DFT results

Q: What does rigid-ion Morse (force field) give for Mg2Zn3O5 in Imm2 (-0.75% biaxial strain in the (001) plane)?
A: The V/N is 11.8 Å^3/atom.

Task: estimate the GGA-PBE result for Ba2AlTaO6 (barium aluminum tantalate) in P4/mmm, #123.
Answer: D_calc 7.303 g/cc, average nearest-neighbor distance ⟨dNN⟩ 2.148 Å, lattice parameter a 4.033 Å, c 8.089 Å and mean Ba-site bond distance (CN = 12) 2.860 Å

Task: estimate the GGA-PBEsol result for ordered W0.5Mo0.5Ru3 in P-6m2, #187 (ε_biax = +1% in the (0001) plane).
Answer: εzz (z normal to the (0001) plane) -0.627 %

In the lab, ZnSe (F-43m) shows a band gap of 2.58 eV (298 K, direct).
Task: estimate the GW (G₀W₀@PBE) result for zinc blende ZnSe in F-43m, #216.
Answer: theoretical E_gap 2.60 eV

Q: What does GGA-PBE give for Pb3ZrTi2O9 in Pmm2 (+2% biaxial strain in the (001) plane, other dimensions held)?
A: The theoretical smallest direct gap is 2.332 eV.

Q: What does r²SCAN give for NbCrB7C in Pm, #6 (cell parameters taken from VCrB7C)?
A: The DOS within ~0.2 eV of EF is 0.091 states/eV per atom.

Q: What does GGA-PBE give for the yttrium lutetium oxide YLuO3 in P3m1, #156?
A: The reciprocal of the direction-averaged inverse hole effective mass is 0.914 m_0.

Task: estimate the RPBE result for ordered MnS0.5Se0.5 in C222, #21.
Answer: theoretical E_gap 1.39 eV